DFT results

Q: What does rev-vdW-DF2//r2SCAN+rVV10 give for the reaction MoO2Cl2 → MoO2Cl2* (between the inhibitors) at a full inhibitor layer of pivalic acid (bound by tBuCOOH → C5H9O* + O* + ½ H2; 2.6 per nm²) on bare Mo(110) (1.54 nm² cell) (remark: not checked against measurements; the inhibitors move aside, over an unknown barrier; the top may be a constrained point on the way into the layer)?
A: The ETS relative to the separated reactants is 0.04 eV and the activation barrier relative to the adsorbed state is 0.39 eV.

Q: What does optB88-vdW//r2SCAN+rVV10 give for the reaction [C6H6N]* + HfCp(NMe2)3 → NMe2* + [C6H6N]Hf(C5H5)(NMe2)2 (HfCp(NMe2)3 = (cyclopentadienyl)tris(dimethylamido)hafnium) at a full inhibitor layer of aniline (bound by aniline + OH* → C6H6N* + H2O; 4.2 per nm²) on a-HfO2 slab with 6.7 surface OH per nm² (1.19 nm² supercell) (remark: not checked against measurements; from a constrained structure, not a true saddle; one patch of a glass that a learned potential made)?
A: The ETS relative to the separated reactants is 2.53 eV and the activation barrier relative to the adsorbed state is 3.49 eV.

Q: What does HSE06-D3(BJ)//r2SCAN+rVV10 give for the reaction O-H* + HfI4 → O-HfI3* + HI at a full inhibitor layer of butylphosphonic acid (bound by BuPO3H2 + OH* → PC4H10O3* + H2O; 3.4 per nm²) on a-SiO2 slab with 4.1 surface OH per nm² (1.45 nm² supercell) (remark: not checked against measurements; an unconfirmed saddle; one patch of a glass that a learned potential made; the slab has a lower form)?
A: The ETS relative to the separated reactants is 0.77 eV, the activation barrier relative to the adsorbed state is 2.80 eV and the inhibitor-induced shift in transition-state energy (inhibited minus uninhibited surface, each at its best site) is 1.71 eV.

Q: What does r2SCAN+rVV10 give for the reaction Ru(dmbd)(CO)3 → Ru(dmbd)(CO)2* + CO* (Ru(dmbd)(CO)3 = tricarbonyl(2,3-dimethylbutadiene)ruthenium) at a full inhibitor layer of 3-hexyne (bound by hexyne → C6H9* + ½ H2; 2.8 per nm²) on bare TiN(100) slab (1.78 nm² supercell) (remark: not checked against measurements; an unconfirmed saddle)?
A: The ETS relative to the separated reactants is 1.47 eV and the inhibitor-induced shift in transition-state energy (inhibited minus uninhibited surface, each at its best site) is 2.47 eV.